First-principles data

Crystal; Symmetry; Functional; Remark; Mixing enthalpy with respect to Amm2 Sc2ZrNiCu2Al3 and Amm2 Sc2ZrNiCu2Ga3 [meV per atom]
Sc2ZrNiCu2AlGa2; No. 38; DFT (LDA); doubtful: it includes the strain energy of another functional's geometry; 3.037